Calculated properties

compound & symmetry & functional & V/N [Å^3/atom] \\
\hline
tetragonal WRu & P4/mmm, No. 123 & PET-MAD-S 1.6 (machine-learned potential) & 15 \\
Pb8S3Se5 & P2/m & DFT-r2SCAN & 28 \\